Computed values

According to hybrid DFT (HSE06), interstitial O in diamond-cubic Ge (space group Fd-3m) (in the lowest form on its migration path) (remark: the same calculation in r2SCAN missed its lab check) has a lowest principal value of the elastic dipole (positive if it expands the crystal) (charge 0) of 2.5 eV, a middle principal value of the elastic dipole (positive if it expands the crystal) (charge 0) of 2.6 eV and a highest principal value of the elastic dipole (positive if it expands the crystal) (charge 0) of 13.8 eV.
At the hybrid DFT (HSE06) level, Ga-site Ce in beta-gallium oxide (space group C2/m, no. 12) (charge state +1, on the octahedral gallium site) shows a distance from Ce to O (the 5th to 6th nearest O) of 2.30 Å and a stretching force constant between Ce and O (the 5th to 6th nearest O) of 4.6 eV/Å².
According to HSE06 ΔSCF on r2SCAN+rVV10 geometries, a C atom (in C4H10O2Si; bonded to 2 H, O and C; one of 2 alike) of the adsorbed product of the step O-H* + O-Si(OEt)3* → (O)2Si(OEt)2* + EtOH (earlier: Si(OEt)4 binds at O-H and loses OEt as EtOH) on hydroxyl-terminated α-Al2O3(0001) at a bridging OH coverage of 15.3 nm⁻² (coverage 0.73 × 10¹⁴ cm⁻²) (remark: its lab check passed, but had no case like this; the product may have lower forms) has a core-level C 1s binding energy (from the vacuum level of the adsorbate-free surface, calibrated to one measured line) of 291.17 eV.
According to r2SCAN+rVV10, the band of the bend of OH bonded to Si (mixed with the Si-O stretch of OH bonded to Si; motion of the slab's own bonds; the higher in wavenumber of 2 such; 4 modes per cell) at the reacting site before the step O-SiMe3* + WF6 → O-WF5* + SiMe3F (earlier: SiMe3(NMe2) binds at O-H and loses NMe2 as HNMe2) on low-cristobalite SiO2(101) (single-silanol coverage: 4.9 nm⁻²) (1.6 nm² surface cell) (remark: such values missed their lab check in r2SCAN+rVV10) has a harmonic wavenumber (intensity-weighted mean) of 981 cm-1.
According to DFT (r2SCAN), As on Si's site next to P on C's site in 4H-SiC (space group P63mc) (on the hexagonal site of C and the quasi-cubic site of Si, net spin 1 μB at charge +1 and 0 μB at charge 0) (remark: one charge is never the lowest (negative U); the same atoms are lower as another defect; from an extrapolated curve; such barriers missed their lab check, and real ones can be far lower) has a classical capture barrier from the configuration-coordinate curves (electron capture at charge +1) of 0.00 eV.
According to LC-ωPBE-D3(BJ)/SMD//B3LYP-D4, the scission of the Si-N bond of SiF3-N(SiH3)2 (a Si3N4 model cluster) by HF2⁻ in aqueous solution (etchant 1 mol dm⁻³, 1 additional explicit solvent water, associative mechanism) (remark: this method missed its lab check; with so few waters the separated reactants lie too high, so the etchant seems too reactive) has a Gibbs energy of the reactant complex relative to the separated reactants (25 °C) of 41.3 kJ/mol, a Gibbs energy of the first intermediate relative to the separated reactants (adduct, 25 °C) of -18.0 kJ/mol, a Gibbs energy of the second transition state relative to the separated reactants (Si-O forms and 2 H transfers, 25 °C) of 31.5 kJ/mol, a Gibbs energy of the second intermediate relative to the separated reactants (adduct, 25 °C) of -27.3 kJ/mol, a Gibbs energy of the third transition state relative to the separated reactants (Si-N breaks, 25 °C) of -20.9 kJ/mol and a Gibbs energy of the product complex relative to the separated reactants (25 °C) of -59.4 kJ/mol.
At the hybrid DFT (HSE06) level, nitrogen on the oxygen site near the Al2O3/GaN(0001) interface (in a-Al2O3, 1.1 Å from interface 1 with the Ga face (0001) of GaN, bonded to 2 Al and 1 Ga) (remark: one site in one model; one charge is only metastable; the glass itself may hold the carrier; includes a wider rearrangement of the stack; not converged with the cell's size; this method missed its lab check) shows a transition level above valence band of GaN (+5/+4) of -0.66 eV, a transition level below conduction band of GaN (+5/+4) of 3.87 eV, a transition level above valence band of amorphous Al2O3 (+5/+4) of -0.12 eV, a transition level below conduction band of amorphous Al2O3 (+5/+4) of 5.56 eV, a transition level above valence band of GaN (+4/+3) of -0.12 eV and a transition level below conduction band of GaN (+4/+3) of 3.33 eV.
According to LAK on r2SCAN+rVV10 geometries, 2H-MoTe2:Br (P63/mmc, 6.25% Te-site substitution, [Br] = 1.6×10²¹ cm⁻³) (layered bulk, q = 0 dopants in a periodic supercell, cell fixed at the host r2SCAN+rVV10 lattice, dopant site m, spin-orbit coupling not included) (remark: not checked against measurements; another form is close in energy, and other methods may prefer it; the conduction band edge is ill-defined) has a shift on doping of the lowest level into which the conduction band edge splits (minority spin) of -0.028 eV, a spectral weight of the lowest level into which the conduction band edge splits (minority spin) of 31 %, a shift on doping of the second-lowest level into which the conduction band edge splits (minority spin) of 0.099 eV and a spectral weight of the second-lowest level into which the conduction band edge splits (minority spin) of 50 %.
At the hybrid DFT (HSE06) level, vanadium (V, which isn't a vacancy) on Al's site in rhombohedral LaAlO3 (space group R-3c) (net spin 2 μB at charge 0 and 3 μB at charge -1) (remark: such values missed their lab check) shows an emission width at 0 K (hole capture at charge -1) of 0.55 eV.
According to r2SCAN+rVV10 on rescaled r2SCAN geometries, interstitial I in IrAl (space group Pm-3m) (under 1 bar each of HI and H2, if no compound forms) (remark: not checked against measurements; the real crystal is probably full of vacancies, unlike this ideal one; the small cell strains the interstitial, raising its energy) has a log10 of the solubility in I atoms per host atom (100 °C) of -199.1, a log10 of the solubility in I atoms per host atom (400 °C) of -112.6 and a log10 of the solubility in I atoms per host atom (800 °C) of -72.5.
At the DD-r2SCAN level, F on N's site next to Ge on Ga's site in wurtzite GaN (space group P63mc) (net spin 1 μB at charge +2 and 0 μB at charge +1) (remark: one charge is never the lowest (negative U); the pair isn't bound at some charges) shows a transition level above valence band (+2/+1) of 1.69 eV and a transition level below conduction band (+2/+1) of 2.00 eV.
At the hybrid DFT (HSE06) level, Sb-site Re in rhombohedral antimony telluride (remark: an unsure finite-size correction; spin-orbit coupling matters here, and is left out; less sure for a partly filled d or f shell; a charge may not be stable; this method missed its lab check) shows a transition level above valence band (0/-1) of 0.45 eV and a transition level below conduction band (0/-1) of 0.02 eV.